{"formula": "Li4AuTa7O22", "sg": "R-3", "xc": "r²SCANh", "magnetic moment [Bohr magnetons per atom]": 0.00}
{"formula": "Hg2N3Zr4", "sg": "R-3m", "xc": "PBEsol", "magnetic moment [Bohr magnetons per atom]": 0.00}
{"formula": "BaCuLuSe3", "sg": "Pnma", "xc": "r2SCAN", "magnetic moment [Bohr magnetons per atom]": 0.00}
{"formula": "C4N2O2Ru", "sg": "R-3m", "xc": "r2SCAN", "magnetic moment [Bohr magnetons per atom]": 0.00}
{"formula": "Li3Ni3O7Ta", "sg": "R3", "xc": "r²SCAN+U+rVV10", "magnetic moment [Bohr magnetons per atom]": 0.00}
{"formula": "C4La3Rh", "sg": "C2/m", "xc": "r2SCAN", "magnetic moment [Bohr magnetons per atom]": 0.00}
{"formula": "O8Ru3Sr2", "sg": "C2/m", "xc": "r²SCAN+rVV10", "magnetic moment [Bohr magnetons per atom]": 0.00}
{"formula": "Cd3ClHHg2O5", "sg": "C2/m", "xc": "r²SCAN+rVV10", "magnetic moment [Bohr magnetons per atom]": 0.00}
{"formula": "S5Y2Zn2", "sg": "C2/c", "xc": "r2SCAN", "magnetic moment [Bohr magnetons per atom]": 0.00}
{"formula": "TiTaV2O9I", "sg": "P4/n", "xc": "r²SCAN+rVV10", "magnetic moment [Bohr magnetons per atom]": 0.00}
{"formula": "I6IrNaPb", "sg": "P312", "xc": "r2SCAN", "magnetic moment [Bohr magnetons per atom]": 0.00}
{"formula": "Ba2La2Zn13", "sg": "R-3m", "xc": "r²SCAN+rVV10", "magnetic moment [Bohr magnetons per atom]": 0.00}
{"formula": "CsRu6Al4As2", "sg": "P4/mmm", "xc": "r2SCAN", "magnetic moment [Bohr magnetons per atom]": 0.00}
{"formula": "InMg3NaTe5", "sg": "P213", "xc": "PBEsol", "magnetic moment [Bohr magnetons per atom]": 0.00}
{"formula": "Pd4TiZn3", "sg": "Im-3m", "xc": "r2SCAN", "remark": "the magnetic order is undecided", "magnetic moment [Bohr magnetons per atom]": 0.13}
{"formula": "Cu2GeS3TeZn", "sg": "Cm", "xc": "r²SCAN+rVV10", "magnetic moment [Bohr magnetons per atom]": 0.00}